Simulation summary

1. amorphous oxide with a metal composition of In:Ga:Zn = 1:4:1, O atom (bonded to 2 Ga and 1 Zn; 3.98 Å from the defect) at an O vacancy (charge 0; the missing O was bonded to 1 In and 2 Ga; nearest metals Ga at 1.3 Å, In at 1.9 Å, Ga at 2.0 Å, Zn at 3.3 Å and Ga at 3.4 Å): HSE06 on r2SCAN geometries (remark: such values missed their lab check; a learned potential made the glass) quadrupole coupling C_Q of ¹⁷O 5.73 MHz
2. aqueous acid attack by H₃O⁺ on cluster-modeled SiGe (Si(GeH₃)₃-OH) with hydrolytic Si-O bond rupture, 3 extra explicit H2O, [etchant] = 1 M, associative pathway: ωB97M-V/C-PCM//B3LYP-D4 (remark: this method missed its lab check; the change with temperature is unreliable; probably too high, as the hydronium must stay beside the bond) log10 of the Eyring rate per bond in s⁻¹ (80 °C, 1 mol/L of etchant) 0.5, log10 of the Eyring rate per bond in s⁻¹ (160 °C, 1 mol/L of etchant) 1.0
3. CCHCH₂CHC on Pt(111): rev-vdW-DF2 (remark: this method missed its lab check) formation energy (against CH4(g) and H2(g)) 4.37 eV
4. beta-N₄Si₃, Re replacing Si (Re_Si), charge 0, spin 1/2, about Cs symmetry, nucleus: Si with 4 N at 1.72 to 1.74 Å, 3.31 Å from the atom with the most spin, mean of 2 alike: PBEsol on HSE06 geometries (remark: the isotropic part lacks core polarization) isotropic ²⁹Si hyperfine coupling a -35.0 MHz, axial ²⁹Si hyperfine coupling b (A∥ = a + 2b) -1.94 MHz
5. amorphous indium-gallium oxide (2:1 In:Ga), In atom (bonded to 5 O at 2.06 to 2.18 Å), undefected host, quenched structure no. 6: r2SCAN meta-GGA (remark: such values missed their lab check, which had only other elements; a learned potential made the glass) quadrupole coupling C_Q of ¹¹⁵In -175 MHz, field-gradient asymmetry η 0.82
6. monolayer CdCl₂ on monolayer GaSe (parallel, AbbA CaB stacking), anion positions in capital letters, lowest plane first, strained to remove the lattice mismatch: r2SCAN+rVV10 (remark: not checked against measurements) energy relative to AbbA BcA stacking -0.94 meV per unit cell, interlayer spacing between the facing atomic planes 3.158 Å, electrostatic potential step (vacuum above minus below) 53.5 mV, interlayer shear mode of rigid layers 14.7 cm-1, interlayer breathing mode of rigid layers 27.9 cm-1, electron transfer from the lower layer to the upper -1.48 ×10¹² cm⁻²
7. polar Pca2₁ Hf₀.₅Zr₀.₅O₂ containing Zn on 3.12% of cation sites together with compensating O-site vacancies on 1.56% of O sites, (111)-oriented film at 0% epitaxial strain, biaxial, one Zr₁₆Hf₁₅ZnO₆₃ special quasirandom structure, uniform switching through the t-phase: r2SCAN meta-GGA (remark: not checked against measurements) switching barrier 46.3 meV per formula unit, energy of the reversed state relative to the start, with the dopants left in place 10.5 meV per formula unit, spontaneous polarization (half the charge switched along c) 47.4 μC/cm²
8. boron interstitial in the subsurface region of ScSi(010) (Sc-terminated), axes c < a < b, 1.7 B atoms/nm², most stable site 2.15–4.3 Å below the surface: RPBE on rescaled rev-vdW-DF2 geometries (remark: the same calculation in rev-vdW-DF2 missed its lab check on pure metals) absorption energy (B taken from gaseous BH3 minus 3/2 H2, negative if exothermic) 0.55 eV, energy relative to B on the surface -0.22 eV
9. bare rutile SnO2(110), ordered monolayer of the sulfonic acid C12H26O3S (R-SO3H → RSO3* + H*, R = dodecyl, H* on a surface anion), 3.11 molecules per nm², 2 per cell: optB88-vdW on rev-vdW-DF2 geometries (remark: this kind of calculation missed its lab check; sensitive to the slab's thickness; such changes were mostly too negative) change in work function on coating (the step in the vacuum level, with no band bending) -1.49 eV
10. amorphous indium-zinc oxide (1:3 In:Zn), O atom (of a hydroxyl; neighbours Zn at 2.06 Å (which has 4 O), Zn at 2.07 Å (4 O), In at 2.18 Å (6 O); H at 0.979 Å; 0.98 Å from the defect) at interstitial H (charge +1; as a hydroxyl; nearest metals Zn at 2.3 Å, Zn at 2.5 Å, Zn at 2.5 Å, Zn at 2.5 Å and In at 2.6 Å), spectrum broadened by 1 eV, photon energies calibrated using the experimental ZnO peak: r2SCAN with a full core hole (remark: such values missed their lab check; a learned potential made the glass) onset of the O K-edge absorption (where the cross-section reaches 0.25 Mb) 533.61 eV, centroid of the O K-edge absorption (over 528 to 548 eV) 539.22 eV, peak energy of the O K-edge absorption (1st of 2 peaks) 535.5 eV, peak energy of the O K-edge absorption (2nd of 2 peaks) 537.4 eV
11. In₂O₃ in the amorphous state, O atom (bonded to 3 In; 3.66 Å from the defect) at interstitial H (charge +1; as a hydroxyl; nearest metals In at 2.4 Å, In at 2.7 Å, In at 2.8 Å, In at 2.9 Å and In at 3.7 Å): r2SCAN meta-GGA (remark: not checked against measurements; a learned potential made the glass; without the cell's charged background, about 0.2 eV higher per unit of positive charge; with the core hole its sign may differ) initial-state O 1s binding-energy shift (relative to its element's mean in the defect-free film) -0.69 eV, initial-state O 1s binding-energy shift (relative to the same atom without the defect) 0.02 eV
12. reaction Ru(dmpd)2* → Ru(dmpd)* + dmpd* on Ru(10-15) precovered with 5.9 CO per nm², 1.69 nm² cell, dmpd: 2,4-dimethylpentadienyl: RPBE//rev-vdW-DF2 (remark: a lower path may have been missed; DFT didn't follow the whole path; the reactant is unbound in this method, so this means little; the top lies below the separated reactants or products) activation barrier from the adsorbed reactant -0.07 eV
13. F-adsorbed Rh(100) (θ = 3.5 F/nm², initially adsorbate-free surface), reaction HF(g) → F(surface) + 1/2 H2(g), 1.15 nm² slab cell: r2SCAN+rVV10 (remark: this method missed its lab check; its electronic state is in doubt) mean reaction energy (from zero up to this coverage) -0.33 eV
14. alpha-GaN, Sn–vacancy complex (Sn_Ga–V_N), charge +1, spin 1/2, about C1 symmetry, nucleus: Ga with 3 N at 1.92 to 1.94 Å, 3.4 Å from the atom with the most spin: r2SCAN on HSE06 geometries (remark: the isotropic part lacks core polarization; in a test radical the isotropic part was over 25% off the all-electron value) isotropic ⁶⁹Ga hyperfine coupling a 464 MHz, axial ⁶⁹Ga hyperfine coupling b (A∥ = a + 2b) 30.7 MHz
15. Al(CH3CH(CH2)CH3)F2 adsorbed on Al-terminated Ni2Al3(10-11): RPBE//rev-vdW-DF2 (remark: the same calculation in rev-vdW-DF2 missed its lab check on binding energies) harmonic free energy of adsorption at 10 Pa (200 °C) -0.25 eV, harmonic free energy of adsorption at 10 Pa (300 °C) 0.03 eV, harmonic free energy of adsorption at 10 Pa (400 °C) 0.31 eV
16. reaction Zr(CH2)(CH3)Cp2* → Zr(CH3)Cp2* + CH2* on Al-terminated D023-ZrAl3(110): harmonic transition-state theory on rev-vdW-DF2 (remark: this method missed its lab check on barriers; the barrier may be too low, as DFT didn't follow the whole path) log10 of the forward rate constant in s⁻¹ (200 °C) 0.9, log10 of the forward rate constant in s⁻¹ (300 °C) 3.1, log10 of the forward rate constant in s⁻¹ (400 °C) 4.6, log10 of the backward rate constant in s⁻¹ (300 °C, per site at unit coverages) 0.8
17. InAlP2 (P-4m2) with Si on 12.5% of the Al sites (1.4×10²¹ cm⁻³), ordered alloy, periodic array of neutral dopants, at the undoped r2SCAN lattice, no spin-orbit coupling: LAK on r2SCAN geometries (remark: not checked against measurements; the sampled k-points may miss some valleys) Fermi level above the conduction band edge (undoped host with as many electrons in jellium) 0.355 eV
18. amorphous oxide with a metal composition of In:Ga:Zn = 1:1:4, Zn atom (bonded to 4 O; 3.61 Å from the defect) at interstitial H (charge -1; as a hydroxyl; nearest metals Zn at 2.4 Å, Ga at 2.6 Å, Zn at 2.6 Å, Ga at 2.7 Å and Zn at 2.8 Å): r2SCAN meta-GGA (remark: not checked against measurements; a learned potential made the glass; the structure isn't a minimum in HSE06; it may ionize in a larger cell; metals trap two of the electrons, and in HSE06 such forms are almost never as stable as charge +1; includes a lasting rearrangement of the glass; without the cell's charged background, about 0.2 eV higher per unit of positive charge; with the core hole its sign may differ) initial-state Zn 1s binding-energy shift (relative to its element's mean in the defect-free film) 0.35 eV, initial-state Zn 1s binding-energy shift (relative to the same atom without the defect) 0.01 eV
19. gas-phase protolysis YCp3 + HCl → YCp2Cl + CpH: ωB97X-D3(BJ) Y-C distance (reacting bond in the first reactant) 2.64 Å, Y-C Mayer bond order (reacting bond in the first reactant) 1.49, Hirshfeld charge on the Y in the first reactant 0.56 e, H-Cl distance (reacting bond in the second reactant) 1.28 Å, H-Cl Mayer bond order (reacting bond in the second reactant) 0.99
20. a-InGaZnO₄ at a low density of 5.24 g/cm³, Ga atom (bonded to 4 O; 3.50 Å from the defect) at an O vacancy with one H 3.9 Å away (charge -1; as H on metal; the missing O was bonded to 2 In and 1 Ga; the metals nearest to the vacant site are In at 1.6 Å, In at 2.0 Å, In at 2.9 Å, In at 3.5 Å and Ga at 3.5 Å): HSE06 on r2SCAN geometries (remark: such values missed their lab check; a learned potential made the glass; metals trap two of the electrons, and in HSE06 such forms are almost never as stable as charge +1) quadrupole coupling C_Q of ⁷¹Ga -17.0 MHz
21. gaseous ZnMe(iPr), name: isopropyl(methyl)zinc: G0W0@ωB97X-D3(BJ)//ωB97X-D3(BJ) (remark: not checked against measurements) binding energy of occupied level 8 (counted from the highest, with levels of like energy grouped) 15.0 eV, binding energy of occupied level 9 (counted from the highest, with levels of like energy grouped) 16.4 eV, binding energy of occupied level 10 (counted from the highest, with levels of like energy grouped) 16.5 eV, binding energy of occupied level 11 (counted from the highest, with levels of like energy grouped) 18.8 eV, binding energy of occupied level 12 (counted from the highest, with levels of like energy grouped) 21.6 eV, binding energy of occupied level 13 (counted from the highest, with levels of like energy grouped) 22.1 eV
22. clean low-quartz SiO₂(0001) terminated by siloxane bridges, band of the antisymmetric Si-C stretch of CH3 bonded to Si (mixed with the rock of CH3 bonded to Si; one mode per cell) at the reacting site after the step SiMe3(NMe2) → SiMe3* + NMe2*, 1.4 nm² per periodic cell: rev-vdW-DF2 (remark: the product may have lower forms) mean length of the stretching bonds 1.874 Å
23. α-In₂Se₃-type monolayer of Al₂SSe₂ (S-Al-Se-Al-Se from the bottom), AbBaC polar variant, separately relaxed lattice constant, reference polar form with tetrahedral metal at the bottom: DFT-LDA (remark: not checked against measurements) energy relative to the polar form -3.76 meV per 5-atom cell
24. diamond(100)-2×1 with two H per dimer (one per atom) and an adsorbed HF coverage of 1.0 nm⁻², 1.01 nm² slab cell: r2SCAN+rVV10 (remark: a rebuilt layer, which a real surface needn't reach; from a provisional projection) mean H-C ICOHP (added H bonded to 1 C) -9.25 eV, mean H-C bond order ICOBI (added H bonded to 1 C) 0.90
25. amorphous In-Ga oxide (In:Ga = 1:2), Ga atom (bonded to 4 O at 1.84 to 1.99 Å), defect-free, quenched sample 7: r2SCAN meta-GGA (remark: such values missed their lab check; a learned potential made the glass) quadrupole coupling C_Q of ⁷¹Ga 25.5 MHz, field-gradient asymmetry η 0.08
26. ordered Hf₀.₅Zr₀.₅O₂ [P1̄, triclinic], Ca replacing Zr (Ca_Zr), chemically ordered alloy: HSE06 hybrid DFT distance from the Ca atom to its nearest neighbour, O (charge -2) 2.20 Å, displacement of the Ca atom from the lattice site (charge -2) 0.06 Å
27. wurtzite ZnO [P63mc], Sn on Zn's site next to interstitial H, net spin 0 μB at charge +3 and 1 μB at charge +2, in a metastable form at charge +3: HSE06 hybrid DFT (remark: one charge is never the lowest (negative U); the pair isn't bound at some charges) mass-weighted displacement ΔQ between the charge states (+3/+2) 6.51 amu^½ Å, largest displacement of an atom between the charge states (+3/+2) 1.42 Å
28. amorphous oxide with a metal composition of In:Ga:Zn = 2:1:2, Ga atom (with a share of the trapped electrons; neighbours O at 1.92, 1.94 and 1.97 Å; nearest metal Zn at 2.41 Å; 1.82 Å from the defect) at an O vacancy holding one H (charge -1; as H on metal; the missing O was bonded to 1 In, 1 Ga and 1 Zn; nearest metals Ga at 1.8 Å, Zn at 1.9 Å, Zn at 2.5 Å, In at 2.7 Å and Ga at 3.6 Å): r2SCAN meta-GGA (remark: a learned potential made the glass; it may ionize in a larger cell; metals trap two of the electrons, and in HSE06 such forms are almost never as stable as charge +1) gain of s electrons in the atom's sphere (relative to the same atom without the defect) 0.14
29. CdTe [F-43m], in shear on (111) along [-1-12], other stresses relaxed: r2SCAN meta-GGA (remark: past the first instability in r2SCAN) strain energy (at 28% shear strain) 112.3 meV/atom, strain energy (at 31.5% shear strain) 143.3 meV/atom, strain energy (at 35% shear strain) 176.4 meV/atom, strain energy (at 38.5% shear strain) 210.9 meV/atom, strain energy (at 40.2% shear strain) 228.1 meV/atom, strain energy (at 42% shear strain) 243.9 meV/atom
30. c-BN:Si (F-43m) with Si_B on 6.25% of B sites, 5.3×10²¹ cm⁻³, periodic dopants in charge state q = 0, undoped lattice parameters from r2SCAN, w/o SOC: TASK on r2SCAN geometries (remark: the same calculation in HSE06 missed its lab check; the Fermi level is uncertain) Fermi level above the valence band edge 6.314 eV
31. an adatom of Cr on free-standing monolayer phosphorene: r2SCAN+rVV10+SOC (remark: the same atoms are lower as another defect; such values missed their lab check) transition level above valence band (+1/0) 0.44 eV, transition level below conduction band (+1/0) 0.59 eV, transition level relative to the vacuum level (+1/0) -4.76 eV
32. Ta at the [11̄0] Σ19 (331) symmetric tilt GB in fcc Cu, solute in place of Cu, solute density per area 0.9 nm⁻²: r2SCAN + Landauer transport (remark: this method missed its lab check on pure metals' clean boundaries; may not be converged) specific resistance added to the clean boundary's 0.194 fΩ m², specific resistance 0.448 fΩ m², mean electron reflection probability 34.1 %, Landauer conductance per area 0.7614 ×10¹⁵ S/m²